DFT results

Calculations on a (102)-oriented surface of Cd1 S4 Sr3 (space group Pmmm) with DFT-r2SCAN yield an ionization potential of 4.81 eV.